DFT results

## InAl2P3 in Imm2, no. 44
PET-OMAD-S (machine-learned potential) results
Voigt–Reuss–Hill shear modulus: 36.55 GPa
VRH Young's modulus: 94.54 GPa
ν_VRH: 0.293
Vickers hardness HV from an empirical formula: 5.520 GPa
longitudinal wave speed cL in a polycrystal: 6.152 km/s
polycrystalline shear wave velocity: 3.328 km/s

## NaAg2ScCl6 in R-3, no. 148, +2% uniaxial strain along [1-100], other dimensions held
r2SCAN meta-GGA results
remark: without LO-TO splitting
highest optical phonon frequency at Γ: 279 cm⁻¹

## RhNiZn2 in P4/mmm, no. 123
r2SCAN meta-GGA results
resistivity ρ at 300 K: 4.3 μΩ-cm

## Ti3Sn in Pmmn, no. 59
DFT (PBEsol) results
V/N: 17.4 Å³ per atom